Calculated properties

Q: What does r²SCAN ΔSCF give for an O atom (neighbours Ga at 1.89 Å (which has 5 O), Zn at 1.94 Å (4 O), Zn at 1.95 Å (4 O); 2.92 Å from the defect) at interstitial H (charge -1; as H on metal; nearest metals Zn at 1.6 Å, Zn at 1.7 Å, In at 2.3 Å, Ga at 3.3 Å and Zn at 3.5 Å) in amorphous InGaZnO4 with a low mass density of 5.53 g cm⁻³ (remark: not checked against measurements; a learned potential made the glass; usually not the lowest form at this charge; without the cell's charged background, about 0.2 eV higher per unit of positive charge)?
A: The core-level O 1s binding-energy shift (relative to its element's mean in the defect-free film) is -0.38 eV.

Task: estimate the HSE06-D3(BJ)//r²SCAN+rVV10 result for the reaction O-InMe2* + H2O → O-InMe(OH)* + CH4 (co-reactant's ligand exchange; following O-H* + InMe3 → O-InMe2* + CH4; the grafted In is bonded to one O and one OH of the surface) on SiO2(101) surface (α-cristobalite) bearing 4.9 OH/nm² as single silanols (1.63 nm² cell) (remark: not checked against measurements).
Answer: adsorption energy before reaction (negative if bound) -0.78 eV, reaction energy (from the separated reactants to the separated products) -0.87 eV, reaction energy (from the separated reactants to the adsorbed products, before desorption) -1.07 eV and desorption energy of the gaseous product 0.19 eV

Q: What does ωB97M-V/C-PCM//B3LYP-D4 give for the aqueous-phase attack of the HF2⁻ ion that cleaves the Si–N bond of Si(NH2)2F-NHSiH3 (a cluster representing silicon nitride) (1 further explicit water, etchant at 1 mol/L, an alternative to the lowest path found, associative path) (remark: this method missed its lab check; with so few waters the separated reactants lie too high, so the etchant seems too reactive; ωB97M-V's Si-N barriers are far below those from measured etch rates)?
A: The Gibbs energy barrier at 25 °C (largest rise from the reactants or any minimum reached first) is 45.8 kJ/mol.

Task: estimate the r²SCAN+rVV10 result for the etch step (*Si)2(*SiH)SiH + HF(g) + H2O(g) → (*Si)(*SiH)SiHF + *SiH + H2O(g) (HF breaking the Si-Si back bond, with H2O as the proton's relay) on H-terminated Si(100)-(2×1), one H per dimer atom (1.18 nm² cell).
Answer: Si-F distance at the transition state (a bond that the reaction forms) 1.69 Å, O-H distance at the transition state (a bond that the reaction forms) 1.00 Å, Si-H distance at the transition state (a bond that the reaction forms) 2.07 Å, F-H distance at the transition state (a bond that the reaction breaks) 1.52 Å, O-H distance at the transition state (a bond that the reaction breaks) 1.06 Å and Si-Si distance at the transition state (a bond that the reaction breaks) 3.02 Å

Q: What does HSE06 on r²SCAN geometries give for an O atom (neighbours Ga at 1.84 Å (which has 3 O), In at 2.12 Å (4 O), In at 2.23 Å (6 O); 3.05 Å from the defect) at an O vacancy (charge +1; the missing O was bonded to 2 In, 1 Ga and 1 Zn; nearest metals Ga at 1.8 Å, Zn at 1.9 Å, In at 2.7 Å, In at 2.7 Å and Zn at 3.3 Å) in non-crystalline In–Ga–Zn oxide with [In]:[Ga]:[Zn] = 2:1:2 (remark: a learned potential made the glass; this form is never the stable one in HSE06)?
A: The net s spin on the atom (in its PAW sphere) is 0.005 electrons and the net p spin on the atom (in its PAW sphere) is 0.054 electrons.

Q: What does CCSD(T)//ωB97X-D3(BJ) give for the WHCl + Cl⁺ + 2e⁻ channel in the electron ionization of gas-phase WHCl2 (remark: not checked against measurements)?
A: The thermochemical threshold energy at 0 K is 17.37 eV.

Q: What does transition-state theory on rev-vdW-DF2//r²SCAN+rVV10 give for the reaction [C5H7O2]* + HfCp2Cl2 → Cl* + [C5H7O2]Hf(C5H5)2Cl* (HfCp2Cl2 = dichlorobis(cyclopentadienyl)hafnium) at a full inhibitor layer of acetylacetone (enol) (bound by Hacac → C5H7O2* + ½ H2; 2.7 per nm²) on clean copper (111) surface (1.48 nm² cell, gas at 10 Pa) (remark: not checked against measurements; a higher saddle may lie on the way; a product has no bond to the surface, and might desorb; an unconfirmed saddle; with estimated vibrations)?
A: The log10 of the reverse rate constant in s⁻¹ (250 °C) is -2.5.

Q: What does DFT-r2SCAN give for aluminum substituted for tungsten in a stack of amorphous Al2O3 sandwiched between W(110) electrodes with 6.2 extra oxygen atoms per square nanometer (in the electrode's outer plane at interface 1, at a site bonded to 2 O + 6 W, 8.8×10¹³ per cm²) (remark: one site in one model; includes a wider rearrangement of the stack; not checked against measurements)?
A: The formation energy at the electrode's Fermi level (against fcc Al and bcc W) is -0.80 eV.

Q: What does DFT-HSE06 give for wurtzite Al0.67Sc0.33N carrying Zn on the cation sublattice at 2.08% site occupancy and O on the anion sublattice at 2.08% site occupancy (stress-free, one quasi-random Al31Sc16ZnN47O cell)?
A: The static permittivity perpendicular to c (at fixed strain) is 9.23 and the static permittivity along c (at fixed strain) is 13.75.

Task: estimate the PBEsol (partly with r²SCAN force constants) + T-matrix and Boltzmann transport result for a B-on-In substitution in zincblende InAs (#216) (neutral, 1e20 defects/cm³) (remark: the same calculation in r2SCAN missed its lab check; the host's gap nearly or wholly closes in this functional).
Answer: lattice thermal conductivity at 300 K (with only the defect's mass change) 16.3 W/(m K) and lattice thermal conductivity at 300 K (with only the defect's force-constant change) 14.5 W/(m K)

Task: estimate the optB88-vdW//r²SCAN+rVV10 result for the reaction Ru(chd)(CO)3 → Ru(CO)3* + chd* (Ru(chd)(CO)3 = tricarbonyl(1,3-cyclohexadiene)ruthenium) on clean molybdenum (110) surface (1.12 nm² cell) (remark: r2SCAN+rVV10 missed its lab check on barriers; from a constrained structure, not a true saddle).
Answer: activation barrier (from the adsorbed state) 0.95 eV and transition-state energy (relative to the separated reactants) -3.90 eV

Task: estimate the rev-vdW-DF2 result for Me-amd adsorbed on Ru(0001) precovered with 9.8 O per nm² (1.02 nm² cell, Me-amd: N,N'-dimethylacetamidinate).
Answer: net Bader charge on the adsorbate -0.10 e, work function change on adsorption -1.75 eV and highest harmonic wavenumber of the adsorbate 3061 cm-1